DFT results

Crystal	Case	Theory	Remark	Result
O-terminated TiN(111) (1 ML of O on the sites of the next N layer, with H on one third of the O atoms)	C atom (in CHF2; bonded to H and 2 F, and to O of the surface) of reacted CF2 (turned into CHF2 (with H from the slab, on O)), coverage 1.08 per nm²	r²SCAN+rVV10	an idealized termination; other products may be lower	d_C-H 1.09 Å; smallest bond length d(C–F) 1.36 Å; distance from C to its farthest bonded F neighbor 1.37 Å; d(C–O_surf) 1.36 Å; height above the topmost non-hydrogen atom of the adsorbate-free surface 1.4 Å
Al–N bond cleavage in Al(OH)F(H2O)-NHAl(OH)2(H2O) (a cluster model of AlN) by HF in aqueous solution	3 further explicit waters, etchant at 1 mol/L, a path on which the metal first binds the new group	ωB97M-V/C-PCM//B3LYP-D4	this method missed its lab check; includes the metal's uptake of water; the metal may hold too few waters; forms with a further bridge, which can be much lower, were left out	relative Gibbs energy of the pre-reactive complex (25 °C, separated reactants as zero) -42.5 kJ mol⁻¹; free energy of the Al–F bond-forming transition state TS1 relative to the isolated reactants at 25 °C 0.5 kJ mol⁻¹; ΔG of the intermediate vs. separated reactants (bond intact, new ligand other than H2O on the metal, 25 °C) -67.8 kJ mol⁻¹; Gibbs free energy of TS2 (Al–N bond cleavage) relative to the separated reactants at 25 °C -7.8 kJ mol⁻¹; product-complex free energy at 25 °C, referenced to the free reactants -103.9 kJ mol⁻¹
sapphire (Al2O3)	(Ca_Al + F_O) complex, charge -1, spin 1/2, about C1 symmetry, nucleus: O with 4 Al at 1.86 to 2.02 Å, 2.02 Å from the atom with the most spin	DD-PBE0 on HSE06 geometries	this charge is never the stable one	¹⁷O isotropic hyperfine coupling constant -60.3 MHz; A_dip(¹⁷O) (A∥ = A_iso + 2A_dip) -4.93 MHz; ¹⁷O nuclear quadrupole coupling e²Qq/h 2.37 MHz; ∫(ρ↑ − ρ↓) dV over the atom's Voronoi cell 0.037 electrons
amorphous In-Zn oxide (In:Zn = 2:1)	O atom (of a hydroxyl; neighbours Zn at 1.99 Å (which has 4 O), In at 2.30 Å (6 O), In at 2.46 Å (6 O); H at 0.983 Å; 0.98 Å from the defect) at interstitial H (charge +1; as a hydroxyl; nearest metals Zn at 2.4 Å, Zn at 2.6 Å, In at 2.7 Å, In at 2.9 Å and In at 2.9 Å)	HSE06 ΔSCF on r²SCAN geometries	a learned potential made the glass; without the cell's charged background, about 0.2 eV higher per unit of positive charge	XPS chemical shift ΔEb of the O 1s level relative to its mean in the defect-free film 1.85 eV